According to hybrid DFT (HSE06), the (Ge_{La}–Oᵢ) defect complex in hexagonal lanthanum(III) oxide [No. 164] (charge +2, spin 1/2, about C1 symmetry, nucleus: O with 1 O at 1.32 Å and 3 La at 2.58 to 3.27 Å, part of the defect and with the most spin) has a p contribution to the site's PAW-sphere spin magnetisation of 0.457 electrons. According to ωB97X-D3(BJ), the product complex of the gas-phase ligand exchange RhHCl2 + AlH3 → RhH2Cl + AlH2Cl (triplet) has a Rh–Cl distance (bond broken in the reaction) of 3.66 Å, a Mayer bond order of the Rh–Cl bond broken in the reaction of 0.03, an Al–H distance (bond broken in the reaction) of 1.88 Å, a Mayer bond order of the Al–H bond broken in the reaction of 0.28, a Rh-H internuclear distance for the bond formed in going from reactants to products of 1.65 Å and a Rh-H Mayer bond order (bond formed by the reaction) of 0.55. At the rev-vdW-DF2 level, an ordered monolayer of the carboxylic acid C13H26O2 (R-COOH → RCOO* + H*, R = dodecyl, H* on a surface anion) on bare tetragonal SrTiO3(001), TiO2-ended (3.3 molecules per square nanometre, with 1 in the computational cell) (remark: this kind of calculation missed its lab check; such tilts were far too large) shows a chain tilt θt away from the perpendicular to the surface of 55 deg. At the r2SCAN+rVV10 on r2SCAN geometries level, one excess Fe atom in organosilicate low-k dielectric (SiCOH) with 1/4 of bridges as CH₂ (charge state q = 0, lowest-energy site per supercell, averaged over supercells) (remark: not checked against measurements; the glass is a bond-switching model) shows an E_sol (ref. bulk Fe) of 3.08 eV and an E_sol (ref. free Fe atom) of -1.81 eV. According to HSE06 ΔSCF on r2SCAN geometries, Al on Mg's site next to a vacancy of Mg in MgO [Fm-3m] (charge -1, atom: Al with 6 O at 1.90 to 2.07 Å, part of the defect) (remark: such values missed their lab check, which had only other elements) has an Al 2p core-level binding energy shift relative to substitutional Al on the Mg site in charge state +1 of -0.84 eV. According to DFT (PBEsol), the band of the umbrella of CH3 bonded to C (mixed with the wag of CH2 bonded to C and N; one mode per cell) at the reacting site after the step Ge-H* + Hf(NEtMe)4 → Ge-NEtMe* + HfH(NEtMe)3 on hydrogen-terminated germanium (100)-(2×1) with one hydrogen atom at each end of every dimer (slab model with a cell area of 1.3 nm²) (remark: the product may have lower forms) has a harmonic frequency of 1327 cm-1. At the r2SCAN-D4//ωB97X-D3(BJ) level, the gas-phase proton-transfer reaction W(NH₂)₂Br₃ + NH₃ → W(NH₂)₃Br₂ + HBr (remark: the same calculation in ωB97M-V missed its lab check on transition metals' reaction enthalpies; strong spin-orbit coupling is left out) shows a H(products) − H(reactants) at 298 K of 33.3 kJ/mol. At the PBEsol on HSE06 geometries level, the (Hf_{Al}–V_{Al}) defect complex in alpha-aluminium oxide (charge 0, spin 1, about C1 symmetry, nucleus: Hf with 6 O at 1.90 to 2.25 Å, part of the defect, 3.48 Å from the atom with the most spin) (remark: the isotropic part lacks core polarization) shows a ¹⁷⁷Hf Fermi contact hyperfine interaction of -1.19 MHz and a ¹⁷⁷Hf anisotropic hyperfine parameter b (A∥ = a + 2b) of 0.02 MHz. According to DFT (PBEsol), MgF2 [P42/mnm] (rutile-type structure, in shear on (001) along [010], other stresses relaxed) has a true shear stress at a shear strain of 1.4% of 0.74 GPa, a true shear stress at a shear strain of 3.5% of 1.84 GPa, a true shear stress at a shear strain of 7% of 3.66 GPa, a true shear stress at a shear strain of 10.5% of 5.47 GPa, a true shear stress at a shear strain of 14% of 7.18 GPa and a true shear stress at a shear strain of 17.5% of 8.85 GPa. According to HISS, the (S_{Si}–Se_{Si}) defect complex in diamond cubic elemental silicon (overall spin moment 1 μB when the defect charge is +1, 0 μB when it is 0) (remark: depends on the cell's size; this method missed its lab check) has a trap level Et − Ev (+/0) of 1.31 eV and a donor ionization energy (+/0) of 0.11 eV. At the hybrid DFT (HSE06) level, the (As_{Si}–C_{O}) defect complex in quartz (silicon(IV) oxide) [No. 154] (overall spin moment 0 μB when the defect charge is +1, 1 μB when it is 0) (remark: it has rearranged away from the named sites; the same atoms are lower as another defect; such values missed their lab check) shows a reorganization energy in charge state +1, from the optimized geometry of charge state 0 of 1.40 eV, a HR factor, q = +1, starting at the q = 0 geometry of 33, an effective phonon frequency ħΩ for charge state +1 in the +1/0 configuration coordinate diagram of 36 meV, a reorganization energy in charge state 0, from the optimized geometry of charge state +1 of 1.45 eV, a HR factor, q = 0, starting at the q = +1 geometry of 31 and an effective phonon frequency ħΩ for charge state 0 in the +1/0 configuration coordinate diagram of 40 meV. According to r2SCAN+rVV10, one H2O molecule in amorphous GeSe2 (at one cell's bottleneck, in a ring of 10 Ge and 10 Se atoms, centred 2.46 Å from the nearest atom of the undisturbed glass, closest contact H to Se 2.33 Å, at the transition state) (remark: a learned potential made the glass; one of the path's saddles is unconfirmed, so the barrier may be too low) has a harmonic vibrational frequency of the guest's highest mode with the glass atoms frozen of 3780 cm-1, a harmonic vibrational frequency of the guest's 2nd highest mode with the glass atoms frozen of 3570 cm-1, a 3rd highest harmonic frequency of the guest (host atoms fixed) of 1550 cm-1, a 4th largest harmonic wavenumber of the guest species with the host immobilized of 390 cm-1, a 5th largest harmonic wavenumber of the guest species with the host immobilized of 330 cm-1 and a 6th largest harmonic wavenumber of the guest species with the host immobilized of 250 cm-1.